Simulation summary

* Pb₃CdS₄ (R3̄m), +3% biaxial strain in the (0001) plane: PBE ε_⊥ (normal to the (0001) plane) -3.026 %
* HfZr₂CrF₁₂ (R3̄m), +1.2% biaxial strain in the (0001) plane: PBEsol ε_⊥ (normal to the (0001) plane) -2.116 %